r2SCAN+U run on Cr2 Mg3 O12 Si3 (space group Ia-3d) finished: root-mean-square displacement of Mg along one axis at 0 K = 0.061 Å, root-mean-square displacement of Cr along one axis at 0 K = 0.035 Å, root-mean-square displacement of Si along one axis at 0 K = 0.039 Å, root-mean-square displacement of O along one axis at 0 K = 0.054 Å
r²SCAN run on As1 F5 Zn1 (space group C2/c) finished: root-mean-square displacement of Zn along one axis at 0 K = 0.049 Å, root-mean-square displacement of As along one axis at 0 K = 0.047 Å, root-mean-square displacement of F along one axis at 0 K = 0.069 Å
r²SCAN run on Ag4 Bi2 O5 (space group Pnna) finished: root-mean-square displacement of Ag along one axis at 0 K = 0.046 Å, root-mean-square displacement of Bi along one axis at 0 K = 0.034 Å, root-mean-square displacement of O along one axis at 0 K = 0.063 Å
r2SCAN+rVV10 run on K2Na(CO3)(HCO3)·2H2O (space group Pnma) finished: root-mean-square displacement of K along one axis at 0 K = 0.063 Å, root-mean-square displacement of Na along one axis at 0 K = 0.071 Å, root-mean-square displacement of H along one axis at 0 K = 0.134 Å, root-mean-square displacement of C along one axis at 0 K = 0.059 Å, root-mean-square displacement of O along one axis at 0 K = 0.075 Å
r2SCAN+rVV10 run on As2 Ca1 Sr1 Zn1 (space group Cmc21) finished: root-mean-square displacement of Sr along one axis at 0 K = 0.046 Å, root-mean-square displacement of Ca along one axis at 0 K = 0.050 Å, root-mean-square displacement of Zn along one axis at 0 K = 0.048 Å, root-mean-square displacement of As along one axis at 0 K = 0.042 Å
r²SCAN run on Mg1 O3 Pt1 (space group R3c) finished: root-mean-square displacement of Mg along one axis at 0 K = 0.048 Å, root-mean-square displacement of Pt along one axis at 0 K = 0.024 Å, root-mean-square displacement of O along one axis at 0 K = 0.050 Å
r²SCAN run on Ga3 Zr2 (space group Fdd2) finished: root-mean-square displacement of Zr along one axis at 0 K = 0.036 Å, root-mean-square displacement of Ga along one axis at 0 K = 0.041 Å
r²SCAN run on Be1 F6 Lu1 Rb1 (space group P21/m) finished: root-mean-square displacement of Rb along one axis at 0 K = 0.049 Å, root-mean-square displacement of Lu along one axis at 0 K = 0.030 Å, root-mean-square displacement of Be along one axis at 0 K = 0.059 Å, root-mean-square displacement of F along one axis at 0 K = 0.064 Å
r²SCAN run on Al4SnS7 (space group Pmn21) finished: root-mean-square displacement of Al along one axis at 0 K = 0.053 Å, root-mean-square displacement of Sn along one axis at 0 K = 0.048 Å, root-mean-square displacement of S along one axis at 0 K = 0.056 Å
r²SCAN run on α-SrTa2O6 finished: root-mean-square displacement of Sr along one axis at 0 K = 0.040 Å, root-mean-square displacement of Ta along one axis at 0 K = 0.027 Å, root-mean-square displacement of O along one axis at 0 K = 0.055 Å
r2SCAN+rVV10 run on Ba1 Ca2 Te3 (space group P-3m1) finished: root-mean-square displacement of Ba along one axis at 0 K = 0.040 Å, root-mean-square displacement of Ca along one axis at 0 K = 0.055 Å, root-mean-square displacement of Te along one axis at 0 K = 0.041 Å
r2SCAN+U run on Ac1 Mn2 O8 Sr3 (space group Amm2) finished: root-mean-square displacement of Sr along one axis at 0 K = 0.039 Å, root-mean-square displacement of Mn along one axis at 0 K = 0.035 Å, root-mean-square displacement of Ac along one axis at 0 K = 0.028 Å, root-mean-square displacement of O along one axis at 0 K = 0.059 Å
r²SCAN run on Ba4 In1 O8 Sb1 (space group Cmmm) finished: root-mean-square displacement of Ba along one axis at 0 K = 0.036 Å, root-mean-square displacement of In along one axis at 0 K = 0.031 Å, root-mean-square displacement of Sb along one axis at 0 K = 0.029 Å, root-mean-square displacement of O along one axis at 0 K = 0.063 Å
r2SCAN+U run on Mn2SiO4 olivine finished: root-mean-square displacement of Mn along one axis at 0 K = 0.045 Å, root-mean-square displacement of Si along one axis at 0 K = 0.041 Å, root-mean-square displacement of O along one axis at 0 K = 0.056 Å
r2SCAN+U run on Co1 Fe1 Mg14 O16 (space group P4/mmm) finished: root-mean-square displacement of Mg along one axis at 0 K = 0.047 Å, root-mean-square displacement of Co along one axis at 0 K = 0.038 Å, root-mean-square displacement of Fe along one axis at 0 K = 0.039 Å, root-mean-square displacement of O along one axis at 0 K = 0.051 Å
r²SCAN run on Mg1 O6 Sn1 Te1 (space group P-31c) finished: root-mean-square displacement of Mg along one axis at 0 K = 0.055 Å, root-mean-square displacement of Sn along one axis at 0 K = 0.032 Å, root-mean-square displacement of Te along one axis at 0 K = 0.028 Å, root-mean-square displacement of O along one axis at 0 K = 0.052 Å